α-quartz SiO2 (P3221, No. 154), B_{Si}-F_{i}, charge -1, spin 1/2, about C1 symmetry, nucleus: O with 2 Si at 1.68 to 1.85 Å, 2.01 Å from the atom with the most spin
functional: r2SCAN on HSE06 geometries
remark: the sign means little, as η is near 1
¹⁷O quadrupole coupling constant: 7.38 MHz

monoclinic HfO2, Co_{Hf}, charge +2, spin 3/2, about C1 symmetry, nucleus: O with 3 Hf at 2.06 to 2.12 Å, 5.2 Å from the atom with the most spin
functional: r2SCAN on HSE06 geometries
remark: a lower, rearranged state exists; the ground state is unsure
¹⁷O quadrupole coupling constant: -0.98 MHz
net unpaired spin inside the atomic Voronoi polyhedron: 0.107 electrons

alpha-Al2O3, Zr_{Al}, charge -1, spin 1, about C3 symmetry, nucleus: O with 4 Al at 1.86 to 2.00 Å, 3.27 Å from the atom with the most spin, mean of 3 alike
functional: r2SCAN on HSE06 geometries
¹⁷O quadrupole coupling constant: 2.01 MHz
net unpaired spin inside the atomic Voronoi polyhedron: 0.010 electrons

bixbyite In2O3 (Ia-3), interstitial N, charge 0, spin 1/2, about C1 symmetry, nucleus: O with 1 N at 1.34 Å and 2 In at 2.07 to 2.34 Å, part of the defect, 1.34 Å from the atom with the most spin
functional: r2SCAN on HSE06 geometries
¹⁷O quadrupole coupling constant: -10.5 MHz
net unpaired spin inside the atomic Voronoi polyhedron: 0.343 electrons

β-Ga2O3 (C2/m, No. 12), F_{O}-V_{Ga}, charge 0, spin 1, on the Ga site with 4 O at a mean 1.84 Å and the O site with 3 Ga at a mean 1.91 Å, about C1 symmetry, nucleus: O with 3 Ga at 1.86 to 2.01 Å, 4.91 Å from the atom with the most spin
functional: r2SCAN on HSE06 geometries
remark: the sign means little, as η is near 1
¹⁷O quadrupole coupling constant: -4.99 MHz

rutile TiO2 (P42/mnm), Al on Ti's site, charge +1, spin 1, about Cs symmetry, nucleus: O with 2 Ti at 1.90 to 2.01 Å and 1 Al at 1.91 Å, 2.68 Å from the atom with the most spin
functional: PBEsol on HSE06 geometries
remark: the sign means little, as η is near 1
¹⁷O quadrupole coupling constant: -1.52 MHz

monoclinic ZrO2 (P21/c, No. 14), C_{O}, charge +1, spin 1/2, on the O site with 3 Zr at a mean 2.09 Å, about C1 symmetry, nucleus: O with 4 Zr at 2.12 to 2.30 Å, 2.6 Å from the atom with the most spin
functional: DD-PBE0 on HSE06 geometries
remark: this charge is never the stable one; the sign means little, as η is near 1
¹⁷O quadrupole coupling constant: 1.00 MHz

B4 ZnO, Li_{Zn}-V_{Zn}, charge -2, spin 1/2, about C1 symmetry, nucleus: O with 3 Zn at 1.93 to 1.94 Å and 1 Li at 1.96 Å, 2.95 Å from the atom with the most spin
functional: r2SCAN on HSE06 geometries
¹⁷O quadrupole coupling constant: 2.59 MHz
net unpaired spin inside the atomic Voronoi polyhedron: 0.041 electrons

4H-SiC, O_{C}-O_{C}, 4H polytype, charge +1, spin 1/2, on the hexagonal site of C and the hexagonal site of C, about C1 symmetry, nucleus: O with 2 Si at 1.68 to 1.71 Å, part of the defect, 2.32 Å from the atom with the most spin
functional: HSE06
remark: this charge is never the stable one; the sign means little, as η is near 1
¹⁷O quadrupole coupling constant: 4.78 MHz
asymmetry parameter η: 0.93

zircon-type HfSiO4, F_{O}, charge 0, spin 1/2, about Cs symmetry, nucleus: O with 1 Si at 1.65 Å and 2 Hf at 2.15 to 2.18 Å, 2.65 Å from the atom with the most spin
functional: HSE06
remark: this charge is never the stable one; the sign means little, as η is near 1
¹⁷O quadrupole coupling constant: -2.72 MHz
asymmetry parameter η: 0.97